Within r2SCAN on r2SCAN+rVV10 geometries, a Cl atom (bonded to Nb) of intact adsorbed NbCl5 on bare Ir(111) (coverage 0.98 per nm²) is found to have a net Bader charge of the chlorine atom in the ground state of -0.52 e. A Cl atom (in ClH2Si; bonded to Si; accepting 2 H bonds from O) of reacted SiH2Cl2 (split into ClH2Si (on O) and Cl (with no bond to the surface)) on AlN(0001) with 75% OH and 25% H₂O on the top-layer Al sites (adsorbate coverage of 1.00 per nm²) was studied in r2SCAN on r2SCAN+rVV10 geometries (remark: the slab has an unscreened polarization field; the surface is metastable, as it has a lower form; other products may be lower), where its net Bader charge of the chlorine atom in the ground state equals -0.76 e, its final-state Bader charge of Cl, including the core-hole charge equals 0.01 e and its Bader electrons gained by the adsorbate upon core-hole creation (overestimates the charge transfer) equals 0.14. Within r2SCAN on r2SCAN+rVV10 geometries, a Cl atom (in Cl3Ga; bonded to Ga, and to Si of the surface) of reacted GaCl3 (inserted into a surface Ge-Si bond) on Si₀.₅Ge₀.₅(100)-(2×1) slab whose dimer atoms each carry one H (adsorbate coverage of 0.82 per nm²) (remark: one random arrangement of the alloy; other products may be lower) is found to have a net Bader charge of the chlorine atom in the ground state of -0.72 e, a final-state Bader charge of Cl, including the core-hole charge of -0.04 e and a Bader electrons gained by the adsorbate upon core-hole creation (overestimates the charge transfer) of 0.30. Within r2SCAN on r2SCAN+rVV10 geometries, a Cl atom (bonded to W, and to 2 Co of the surface; one of 3 alike) of intact adsorbed WCl5 on bare Co(0001) (coverage 1.19 per nm²) is found to have a net Bader charge of the chlorine atom in the ground state of -0.55 e, a final-state Bader charge of Cl, including the core-hole charge of -0.05 e, a Bader electrons gained by the adsorbate upon core-hole creation (overestimates the charge transfer) of 0.67 and a difference between the highest and lowest initial-state Cl 2p3/2 shifts of like atoms of 0.21 eV. A Cl atom (bonded to Si; Cl-Si 2.16 Å) of intact adsorbed Si2Cl6 on HfO₂(001) (monoclinic, clean surface) (adsorbate coverage of 0.95 per nm²) was studied in r2SCAN on r2SCAN+rVV10 geometries (remark: the surface is metastable, as it has a lower form; at best metastable, as a reacted form is lower), where its net Bader charge of the chlorine atom in the ground state equals -0.75 e, its final-state Bader charge of Cl, including the core-hole charge equals 0.00 e and its Bader electrons gained by the adsorbate upon core-hole creation (overestimates the charge transfer) equals 0.19. A Cl atom (in Cl2Si; bonded to Si; one of 2 alike) of the adsorbed product of the step SiCl3* → SiCl2* + Cl* (earlier: Si2Cl6 dissociates at its bond to SiCl3; SiCl3 = trichlorosilyl) on unpassivated silicon (100) in the p(2×2) tilted-dimer structure (adsorbate coverage of 0.85 per nm²) was studied in r2SCAN on r2SCAN+rVV10 geometries (remark: the product may have lower forms), where its net Bader charge of the chlorine atom in the ground state equals -0.74 e, its final-state Bader charge of Cl, including the core-hole charge equals -0.01 e, its Bader electrons gained by the adsorbate upon core-hole creation (overestimates the charge transfer) equals 0.65 and its difference between the highest and lowest initial-state Cl 2p3/2 shifts of like atoms equals 0.17 eV. Within r2SCAN on r2SCAN+rVV10 geometries, a Cl atom (in Cl4Si2; bonded to Si) of the adsorbed product of the step O-H* + O-Si(SiCl3)Cl2* → (O)2Si(SiCl3)Cl* + HCl (earlier: Si2Cl6 binds at O-H and loses Cl as HCl; SiCl3 = trichlorosilyl) on hydroxylated α-Al₂O₃ (0001) facet with bridge-bonded OH at a surface concentration of 15.3/nm² (adsorbate coverage of 0.73 per nm²) (remark: the product may have lower forms) is found to have a net Bader charge of the chlorine atom in the ground state of -0.77 e, a final-state Bader charge of Cl, including the core-hole charge of -0.01 e and a Bader electrons gained by the adsorbate upon core-hole creation (overestimates the charge transfer) of 0.16. A Cl atom (bonded to 3 Zn of the surface) of reacted SiMe3Cl (split into C3H9FSi (with F from the slab, with no bond to the surface) and Cl (on Zn)) on fluorinated wurtzite ZnO(0001), with 5.6 bridging F per nm² (coverage 0.92 per nm²) was studied in r2SCAN on r2SCAN+rVV10 geometries (remark: the slab has an unscreened polarization field; other products may be lower), where its net Bader charge of the chlorine atom in the ground state equals -0.64 e, its final-state Bader charge of Cl, including the core-hole charge equals 0.02 e and its Bader electrons gained by the adsorbate upon core-hole creation (overestimates the charge transfer) equals 0.30.